- Z-phase TaCrN in P4/nmm, (110) face, 8.5 Å film: r2SCAN meta-GGA N(E) within ~0.2 eV of E_F 0.376 states/eV per atom
- Co3NiCu3 in R3m, (11-20) face, 4.9 Å film: DFT (PBEsol) N(E) within ~0.2 eV of E_F 1.054 states/eV per atom, largest atomic spin magnetic moment 1.890 μB